With r²SCAN, we obtain for Ru3IrGa4 (space group Pmmm) a reflectivity (450 nm) of 44 %, a reflectivity (550 nm) of 36 %, a reflectivity (633 nm) of 29 % and a reflectivity (650 nm) of 29 %.

With r²SCAN, we obtain for monoclinic scandium chromium aluminum carbide (Sc4Cr2Al3C3) (space group C2/c) a Fermi-level density of states of 0.35 per eV per atom.

With r2SCAN+rVV10, we obtain for monoclinic strontium actinium uranium sulfide (Sr2AcUS6) (space group P21/c) a total magnetic moment per atom of 0.00 μB per atom.

With r2SCAN+rVV10, we obtain for orthorhombic potassium lithium calcium iodide (K2LiCaI5) (space group Cmc21) a magnitude of CQ(Ca) of 1.21 MHz and a frequency of the uppermost Ca NQR line of 0.252 MHz.

With r2SCAN+rVV10, we obtain for monoclinic radium yttrium bromide (RaYBr5) (space group C2/c) a V/N of 30.7 Å³ per atom.

Calculations on trigonal arsenic (space group P-3m1) with r2SCAN+rVV10 yield a bare intraband plasma frequency ħω_p of 1.68 eV, a smallest principal value of unscreened ħω_p of 1.60 eV, a lowest volume plasmon energy Ep of 0.57 eV, an interband transition threshold of 1.50 eV, a transparency bandwidth above the plasmon resonance of 0.94 eV and a solar absorptance αs (opaque) of 66 %.

With r²SCAN, we obtain for Zr3NiPd3As4 (space group Pm) (remark: metallic, and in good metals electrons carry most of the heat) a K/μ of 2.30, a speed of sound (longitudinal) of 5.15 km s⁻¹, a speed of sound (transverse waves) of 2.70 km s⁻¹, a Debye velocity of 3.02 km s⁻¹, a Debye temp. of 345 K and a minimum lattice thermal conductivity κ_min of 0.86 W m-1 K-1.

With r²SCAN, we obtain for cubic aluminum chromium selenide (AlCr2Se4) (space group Fd-3m) an E_f of -0.86 eV atom⁻¹.

Calculations on rhombohedral strontium calcium vanadium oxide (SrCa2V2O8) (space group R-3) with r²SCAN yield a n(V 3d) per atom summed over filled states of 3.0, a centroid of the occupied V 3d PDOS (E_VBM = 0) of -2.84 eV, a n(O 2p) per atom summed over filled states of 5.0 and a centroid of the occupied O 2p PDOS (E_VBM = 0) of -1.75 eV.

With r2SCAN + SOC, we obtain for monoclinic C10H12FNO3 (space group P21) a spin splitting of the valence band of 0.00 meV and a SOC-induced conduction-band spin splitting of 0.00 meV.

Calculations on trigonal thorium copper phosphide (ThCu2P2) (space group P-3m1) with r²SCAN yield an average QTAIM atomic volume of Th of 20.8 Å^3, an average QTAIM atomic volume of Cu of 13.5 Å^3 and an average QTAIM atomic volume of P of 21.2 Å^3.

With r²SCAN, we obtain for orthorhombic palladium titanium silicide (Pd2TiSi) (space group Cmcm) a magnitude of CQ(Ti) of 14.3 MHz, a frequency of the uppermost Ti NQR line of 3.07 MHz, a silicon electric field gradient (Vzz) of -0.19 ×10²¹ V/m² and a (Vxx − Vyy)/Vzz at the Si site of 0.43.

Calculations on tetragonal SrPdZn6 intermetallic (space group P4/mmm) with r²SCAN yield a reflectivity (450 nm) of 70 %, a reflectivity (550 nm) of 79 %, a reflectivity (633 nm) of 82 % and a reflectivity (650 nm) of 82 %.

Calculations on tetragonal tantalum iridium antimonide (Ta4Ir5Sb5) (space group I-4) with r²SCAN yield a ΔE_hull of 0.0 meV per atom, a cohesive energy of 6.31 eV atom⁻¹, a mass density of 12.93 g/cm3 and a formation energy with SOC of -0.577 eV atom⁻¹.

With HSE06, we obtain for monoclinic rubidium thallium fluoride (Rb3TlF7) (space group Cm) a theoretical spin-resolved band gap (one channel) of 5.93 eV.

With r²SCAN, we obtain for hexagonal palladium bismuth antimonide (Pd2BiSb) (space group P-6m2) a CIELAB lightness L* of 86, a CIELAB a* of 0.00, a yellowness (b*) of 8 and a CIELAB chroma of 8.

Calculations on MnRh4 (space group I4/m) with r²SCAN yield a Mn 3d partial density of states at the Fermi level per eV per Mn atom of 0.51 and a Rh 4d partial density of states at the Fermi level per eV per Rh atom of 1.21.

Calculations on ZrRhAu (space group P63/mmc) with r²SCAN yield a σ_abs/V for a small spherical nanoparticle in water at λ = 400–700 nm of 11 μm²/μm³ and a σ_abs/V for a small spherical nanoparticle in water at λ = 700–1350 nm of 7.2 μm²/μm³.

Calculations on rhombohedral SrRhGa2 intermetallic (space group R-3m) with r²SCAN yield a strontium electric field gradient (Vzz) of -2.92 ×10²¹ V/m², a (Vxx − Vyy)/Vzz at the Sr site of 0.00, a magnitude of CQ(Sr) of 21.5 MHz, a frequency of the uppermost Sr NQR line of 3.59 MHz, a rhodium electric field gradient (Vzz) of 5.54 ×10²¹ V/m² and a (Vxx − Vyy)/Vzz at the Rh site of 0.00.

Calculations on trigonal calcium magnesium nickel arsenide (Ca3Mg2Ni2As4) (space group P-3m1) with r²SCAN yield a nearest-neighbour Ni–As distance of 2.39 angstrom, a nearest-neighbour Mg–As distance of 2.55 angstrom, a nearest-neighbour Ca–As distance of 3.01 angstrom and a nearest-neighbour Ca–Ni distance of 3.13 angstrom.

With r²SCAN, we obtain for tetragonal TiPd6Al intermetallic (space group P4/mmm) a σ_abs/V for a small spherical nanoparticle in water at λ = 400–700 nm of 10 μm²/μm³ and a σ_abs/V for a small spherical nanoparticle in water at λ = 700–1350 nm of 2.8 μm²/μm³.

Calculations on Ca12Bi4N3S (space group Im-3m) with r2SCAN+rVV10 yield a CIELAB lightness L* of 63, a CIELAB a* of -3, a yellowness (b*) of -4 and a CIELAB chroma of 5.

With r2SCAN+rVV10, we obtain for monoclinic AgSn2SbTe4 (space group P2/m) a rigidity modulus of 21.7 GPa, a Young's modulus of 57.2 GPa, a Poisson ratio of 0.32, a mass density of 6.88 g/cm3, a hydrostatic bulk modulus of 52.0 GPa and a universal anisotropy of 1.7.

Calculations on monoclinic barium lanthanum sulfide (Ba2LaS3) (space group C2/m) with r2SCAN+rVV10 yield a Fermi-level density of states of 0.32 per eV per atom.